Calculated properties

Formula	Space group	Theory	Theoretical VBM–CBM gap [eV]
Hf₄RhAu	P4/mmm	HSE06	0.00